First-principles data

When SiC in #186 (4H structure, (11-22)[-1-123] shear strain applied, other strain components free to relax) is calculated with PBEsol, the true shear stress (at 1.4% shear strain) is 2.40 GPa, the true shear stress (at 3.5% shear strain) is 5.86 GPa, the true shear stress (at 7% shear strain) is 11.2 GPa, the true shear stress (at 10.5% shear strain) is 16.1 GPa, the true shear stress (at 14% shear strain) is 20.3 GPa and the true shear stress (at 17.5% shear strain) is 23.9 GPa. We ran RPBE on an ordered alloy formed by replacing 1 out of every 8 In atoms with Ga in InP in #216 (neutral In7GaP8 supercell, space group F-43m, (111)[11-2] shear, all other stress components relaxed) and found that its true shear stress (at 1.4% shear strain) is 0.35 GPa, its true shear stress (at 3.5% shear strain) is 0.86 GPa, its true shear stress (at 7% shear strain) is 1.62 GPa, its true shear stress (at 10.5% shear strain) is 2.28 GPa, its true shear stress (at 14% shear strain) is 2.83 GPa and its true shear stress (at 17.5% shear strain) is 3.30 GPa. We ran r2SCAN on Si in #227 (fully relaxed (111)[-1-12] shear deformation) and found that its true shear stress (at 21% shear strain) is 13.2 GPa. When an ordered alloy formed by replacing 1 out of every 4 As atoms with Sb in GaAs in #216 (neutral Ga4As3Sb supercell, space group P-43m, (111)[11-2] shear, all other stress components relaxed) is calculated with PBEsol, the true shear stress (at 21% shear strain) is 4.17 GPa, the true shear stress (at 24.5% shear strain) is 4.31 GPa, the true shear stress (at 28% shear strain) is 4.23 GPa and the true shear stress (at 31.5% shear strain) is 4.07 GPa.